RPBE//rev-vdW-DF2 predicts that Al(N(CH3)2)F2 adsorbed on Al-terminated Ni2Al3(10-11) (remark: the same calculation in rev-vdW-DF2 missed its lab check) has an adsorption energy (negative values indicate binding) of -1.94 eV and a reaction energy of formation from solid aluminum and the gases CH4, NH3, HF and H2 of -2.34 eV.
ωB97M-V/SMD//B3LYP-D4 with no outer waters and a literature proton hydration energy gives the aqueous acid–base equilibrium [Ce(C6H5O7)(H2O)6] ⇌ [Ce(C6H5O7)(OH)(H2O)4]⁻ + H⁺ + H2O (ligand, in any protonation state: citrate) (remark: this method missed its lab check; the method's mean absolute error on like measurements is 4.1 log units) an acid ionization constant (pK_a) at 25 °C of 10.7 and a standard reaction Gibbs energy at 25 °C of 60.9 kJ/mol.
harmonic transition-state theory on RPBE//rev-vdW-DF2 predicts that the reaction cyclo[CH2CH2CH2CH2CH]* → cyclo[CH2CH2CH2CHCH]* + H* on Al-terminated D023-ZrAl3(110) has a log10(k_f/s⁻¹) at 200 °C of 2.6, a log10(k_f/s⁻¹) at 300 °C of 4.4, a log10(k_f/s⁻¹) at 400 °C of 5.7 and a log10 of the backward rate constant in site⁻¹ s⁻¹ at 300 °C and unit coverages of 4.7.
r²SCAN + one-dimensional multiphonon theory with HSE06 coupling gives Li_Al in AlN (aluminium nitride) (overall spin moment 2 μB when the defect charge is 0, 1 μB when it is -1) (remark: the carrier changes its orbital on the way; from an extrapolated curve; such values missed their lab check badly, and real capture can be far faster) a direct multiphonon hole capture cross-section at 300 K, charge state -1 of 2.2e-14 cm².
rev-vdW-DF2 predicts that SiCl4 adsorbed on Si-terminated IrSi(011) (axes b < a < c) precovered with 3.8 PF3 per nm² (lateral cell area: 1.57 nm²) (remark: this method missed its lab check on clean surfaces) has an adsorption energy (negative values indicate binding) of -0.41 eV and an adsorption energy difference from the bare surface (positive if weaker) of 0.03 eV.
HSE06 gives a Hf_Zr-C_O pair in monoclinic zirconium(IV) oxide [P2_1/c] (charge +3, spin 1/2, on the O site with 3 Zr at a mean 2.09 Å, about C1 symmetry, nucleus: O with 4 Zr at 2.10 to 2.32 Å, 4.22 Å from the atom with the most spin) a ¹⁷O isotropic hyperfine coupling constant of -7.07 MHz, a uniaxial hyperfine constant b of the oxygen-17 nucleus (A∥ = a + 2b) of -2.18 MHz, a nuclear quadrupole coupling constant of ¹⁷O of 0.73 MHz, an EFG asymmetry (V_xx − V_yy)/V_zz of 0.79, a ∫(ρ↑ − ρ↓) dV over the atom's Voronoi cell of 0.014 electrons and a local s-channel spin population (PAW-sphere projection) of 0.001 electrons.
r²SCAN with HSE06 band edges predicts that Se_N in YAl3N4 [Cm] (ordered-alloy cell, site 2a, Al coordination number 4, mean interatomic distance to these Al atoms 2.02 Å) (remark: a further charge may be stable; this method missed its lab check) has a most positive stable charge of 1 e and a minimum stable charge state of 0.00 e.
HISS gives an O vacancy near the interface of nitrided SiO2 on 4H-SiC(11-20) (2.0 Å into the amorphous SiO2 from interface 1, at a site bonded to 2 Si) (remark: one site in one model; the same calculation in HSE06 missed its lab check) an effective correlation energy U_eff at charge state +1 of -1.40 eV.
PBEsol on r²SCAN geometries gives Cd_N in Nb2N (niobium subnitride) [P-31m] (lowest-energy inequivalent site, rich limits bounded by the elemental phases or spontaneous vacancy formation, competing compounds not considered) (remark: not checked against measurements) a solution energy of Cd under Nb-rich conditions, relative to bulk Cd of 6.49 eV and a solution energy of Cd under N-rich conditions, relative to bulk Cd of 9.71 eV.
RPBE//rev-vdW-DF2 predicts that the reaction MoH2Cp2* + O* → MoH2(cyclo[CCHCHCHCH])(Cp)* + OH* on Mo(111) (remark: an adsorbate's ring lies on the surface, and has nearly left its metal; further bonds break past the saddle) has an activation energy E_a (reference: reactants adsorbed separately) of 1.22 eV.
RPBE//r²SCAN+rVV10 gives the ligand transfer O* + SOF2 → O-SOF* + F*, which hands F to a top In atom (originally bonded to 5 O) on bare bixbyite In2O3(111) surface (A = 1.78 nm² per surface cell) (remark: not checked against measurements; a higher saddle may lie on the way) a transition state energy with respect to the separated reactants of 0.95 eV and a reverse barrier of 0.65 eV.
r²SCAN ΔSCF on r²SCAN+rVV10 geometries gives an O atom (in C2H7GaNO; bonded to H and Ga) of the adsorbed product of the step O-Ga(NMe2)2* + H2O → O-Ga(NMe2)(OH)* + HNMe2 (earlier: Ga(NMe2)3 monomer binds at O-H and loses NMe2 as HNMe2) on hydroxylated wurtzite ZnO(0001) with a bridging OH density of 5.6 × 10¹⁴ cm⁻² (θ = 0.92 nm⁻²) (remark: not checked against measurements; the slab has an unscreened polarization field; the product may have lower forms) a XPS chemical shift of O 1s vs. O bonded to 2 H in H2O(g) of -5.53 eV, an initial-state O 1s chemical shift referenced to O bonded to 2 H atoms in the free H2O molecule of -2.74 eV and a final-state component ΔE_final of the O 1s shift from O bonded to 2 H in H2O gas of -2.79 eV.
r²SCAN on r²SCAN+rVV10 geometries gives a surface N atom (bonded to H and Si, and to W of the adsorbate; accepting an H bond from N, donating an H bond to N; level with the adsorbate-free surface's top heavy atom) beside the adsorbed product of the step N-W(NtBu)2(NMe2)* + NH3 → N-W(NtBu)2(NH2)* + HNMe2 (earlier: W(NtBu)2(NMe2)2 binds at N-H and loses NMe2 as HNMe2) on β-Si3N4(0001) with 6.0 NH2 and 6.0 NH per nm² (coverage 0.67 per nm²) (remark: the product may have lower forms) a ground-state Bader charge of N of -1.72 e and a Bader charge on core-ionised N, counting the hole's positive charge of -1.45 e.
optB88-vdW//rev-vdW-DF2 gives TiF adsorbed on an aluminum-terminated Al3Ti(110) slab precovered with 10.7 carbon atoms per nm² (lateral cell area: 1.4 nm²) (remark: the same calculation in rev-vdW-DF2 missed its lab check on clean surfaces; the surface itself rearranges; the layer has a lower arrangement that the search missed; may include a further rebuilding of the surface) a formation energy E_f with respect to solid titanium and gaseous HF and H2 of -3.96 eV.
r²SCAN+rVV10 gives (001)-oriented polar orthorhombic Hf0.5Zr0.5O2 (space group Pca2_1) between short-circuited (110)-oriented tungsten electrodes (8-cation-plane ordered-alloy film, bcc W electrodes strained to the film's in-plane lattice, abrupt monodomain model, P referenced to cubic fluorite, P pointing up (bottom to top), one O interstitial between cation planes 1 and 2 counted from the bottom, 1 per 79 Å², charge-neutral supercell, layers numbered from the interface P points away from) (remark: not checked against measurements) an electronic density of states D(E_F) in cation layer 1 of 0.080 per eV per cation, an electronic density of states D(E_F) in cation layer 2 of 0.0037 per eV per cation, an electronic density of states D(E_F) in cation layer 3 of 0.00017 per eV per cation, an electronic density of states D(E_F) in cation layer 4 of 1.6e-05 per eV per cation, an electronic density of states D(E_F) in cation layer 5 of 5.4e-05 per eV per cation and an electronic density of states D(E_F) in cation layer 6 of 0.00064 per eV per cation.
r²SCAN+rVV10 predicts that the band of the Si-H stretch of SiH2 bonded to three Ir (the higher in wavenumber of 2 such; one mode per cell) at the reacting site before the step SiH3* → SiH2* + H* (earlier: SiH4 dissociates at its bond to H) on uncovered (111) face of iridium (A_cell = 1.0 nm²) (remark: such values missed their lab check in r2SCAN+rVV10; one H had left the Si atom beforehand, which the equation doesn't show) has an ω_harm of 2170 cm-1, a Morse estimate of the anharmonic vibrational wave number of 2090 cm-1 and a harmonic frequency with H replaced by D of 1562 cm-1.